Simulation summary

rev-vdW-DF2 run on CH2C adsorbed on Al-terminated Al3Ti(110) finished: minimum adsorbate–surface C–Al distance = 1.96 angstrom, minimum adsorbate–surface C–Ti distance = 2.19 angstrom, adsorbate C–C bond length = 1.40 angstrom, C–H bond distance in the adsorbate = 1.10 angstrom